Compound  Case  Method  Remark  Result
one Sc atom in Mo(100) (substitutional site, top surface layer)  -  rev-vdW-DF2  run without spin, though it may be magnetic  height of Sc relative to the top atomic plane of the clean surface 0.42 Å; off-site displacement of Sc 0.50 Å; nearest Sc–Mo separation 2.87 Å; QTAIM charge of Sc 1.19 e; greatest distance moved by a host atom 0.17 Å
one Sc-for-Si substitution 4.2 Å deep in TaSi2(10-12) with Si termination  -  rev-vdW-DF2  -  height of Sc relative to the top atomic plane of the clean surface -4.04 Å; off-site displacement of Sc 0.14 Å; nearest Sc–Si separation 2.67 Å; nearest Sc–Ta separation 2.79 Å; QTAIM charge of Sc 1.23 e; greatest distance moved by a host atom 0.34 Å
Sc in place of one Ti atom 4.7 Å below the Si-terminated C54-TiSi2(111) surface  axes a < b < c  rev-vdW-DF2  the clean surface is partly reconstructed  height of Sc relative to the top atomic plane of the clean surface -4.67 Å; off-site displacement of Sc 0.02 Å; nearest Sc–Si separation 2.60 Å; nearest Sc–Ti separation 3.17 Å; QTAIM charge of Sc 1.23 e; greatest distance moved by a host atom 0.09 Å
Sc in place of one Nb atom 2.2 Å below the Nb(110) surface  -  rev-vdW-DF2  -  height of Sc relative to the top atomic plane of the clean surface -2.22 Å; off-site displacement of Sc 0.02 Å; nearest Sc–Nb separation 2.88 Å; QTAIM charge of Sc 1.14 e; greatest distance moved by a host atom 0.13 Å
substitutional Sc on one Si site 0.5 Å below the Si-terminated (112) surface of tetragonal WSi2  structural relaxation displaces scandium from the site  rev-vdW-DF2  -  height of Sc relative to the top atomic plane of the clean surface 0.53 Å; off-site displacement of Sc 1.63 Å; nearest Sc–Si separation 2.58 Å; nearest Sc–W separation 2.90 Å; QTAIM charge of Sc 1.33 e; greatest distance moved by a host atom 0.95 Å
Si-terminated hexagonal MoSi2(10-11) with one Mo atom 2.4 Å below the surface replaced by Sc  -  rev-vdW-DF2  -  height of Sc relative to the top atomic plane of the clean surface -2.03 Å; off-site displacement of Sc 0.35 Å; nearest Sc–Si separation 2.64 Å; nearest Sc–Mo separation 2.99 Å; QTAIM charge of Sc 1.28 e; greatest distance moved by a host atom 0.87 Å